{"formula": "ZnGeBr₆", "sg": "R3", "case": "isolated sheet, 1 layer thick", "xc": "PBE+D3(BJ)", "cleavage energy Ecl [J/m^2]": 0.20}
{"formula": "epsilon-gallium telluride", "sg": "P6̄m2", "case": "isolated sheet, 3 layers thick", "xc": "PBEsol+D3", "cleavage energy Ecl [J/m^2]": 0.34}
{"formula": "CaH₂O₂", "sg": "P3̄m1", "case": "isolated sheet, 4 layers thick", "xc": "MACE-MPA-0+D3(BJ) (machine-learned potential)", "cleavage energy Ecl [J/m^2]": 0.42}
{"formula": "rhombohedral graphite (carbon)", "sg": "R3̄m", "case": "isolated sheet, 3 layers thick", "xc": "AIREBO (force field)", "remark": "doubtful: it includes the strain energy of another functional's geometry", "cleavage energy Ecl [J/m^2]": 0.32}
{"formula": "ScVAs2Cl2", "sg": "Pm", "case": "sheet, 2 layers", "xc": "PBE+D3(BJ)", "remark": "doubtful", "cleavage energy Ecl [J/m^2]": 0.26}
{"formula": "HfTiSSe₃", "sg": "Pm", "case": "isolated sheet, 2 layers thick", "xc": "PBE+D3(BJ)", "cleavage energy Ecl [J/m^2]": 0.49}
{"formula": "alpha-titanium trichloride", "case": "isolated sheet, 2 layers thick", "xc": "r2SCAN+D3(BJ)", "remark": "doubtful: the reference from which the result counts may be unsound", "cleavage energy Ecl [J/m^2]": 0.08}
{"formula": "ZrSeTe", "sg": "P3m1", "case": "sheet, 1 layer", "xc": "PBE+D3(BJ)", "cleavage energy Ecl [J/m^2]": 0.49}